First-principles data

1. Fe5B2Sb [I4/mcm, tetragonal]: r2SCAN total magnetic moment per atom 0.00 μB per atom
2. MgCa2O3 [P-3m1, trigonal]: r2SCAN D_calc 3.45 g/cm3, E_hull (compound itself excluded from the hull) 80 meV atom⁻¹, E_coh 5.46 eV/atom
3. AlAgFr2F6 [R-3m, rhombohedral]: HSEsol theoretical band-gap energy 5.17 eV
4. Ag2NiCr [P4mm, tetragonal]: r2SCAN mean atomic volume 14.7 A^3/atom
5. CuYTe2 [R-3m, rhombohedral]: r²SCAN+rVV10 D_calc 6.44 g/cm3, E_hull (compound itself excluded from the hull) 199 meV atom⁻¹, E_coh 4.25 eV/atom
6. WO2(101) [Pnma, orthorhombic]: r2SCAN surface energy 0.66 J/m^2
7. Ga2Se2S [Cc, monoclinic]: r²SCAN+rVV10 D_calc 4.62 g/cm3, E_hull (compound itself excluded from the hull) 2 meV atom⁻¹, E_coh 3.64 eV/atom
8. PdNbS3 [Pmc2_1, orthorhombic]: r²SCAN+rVV10 total magnetic moment per atom 0.00 μB per atom
9. cubic spinel Rh2LiO4: PBEsol shear elastic modulus 20 GPa, modulus of elasticity 57 GPa
10. Al2BN3 [Pm, monoclinic]: r2SCAN ΔH_f -1.28 eV/atom
11. TaAlSrBaO6(110) [F-43m, cubic]: r2SCAN (remark: may be polar) surface energy 3.61 J/m^2
12. CoI2O9 [P-3c1, trigonal]: r²SCAN+U ΔH_f -0.24 eV/atom